First-principles data

According to HSE, the selenium–platinum complex (Se_Si–Pt_Si) in diamond cubic silicon in Fd-3m (charge +1, spin 1/2, about C1 symmetry, nucleus: Si with 4 Si at 2.35 to 2.36 Å, 3.87 Å from the atom with the most spin) (remark: sensitive to the k-mesh; rough, as it's sensitive to the k-mesh; the isotropic part lacks core polarization) has a Si-29 contact hyperfine constant of -35.4 MHz and an anisotropic HF interaction constant b for ²⁹Si (defined by A∥ = a + 2b) of -4.97 MHz.
At the DD-PBE0 on HSE06 geometries level, S on C's site next to interstitial N in 4H-SiC in P63mc (4H polytype, charge 0, spin 1/2, on the hexagonal site of C, about C1 symmetry, nucleus: Si with 4 C at 1.88 to 1.89 Å and 1 Si at 2.63 Å, 2.63 Å from the atom with the most spin) (remark: this charge is never the stable one; the isotropic part lacks core polarization) shows a Si-29 contact hyperfine constant of 4.62 MHz and an anisotropic HF interaction constant b for ²⁹Si (defined by A∥ = a + 2b) of -2.38 MHz.